Bi2Ge2Se5 (P-3m1, trigonal), (0001) facet; DFT-r2SCAN; surface energy: 0.04 J m⁻²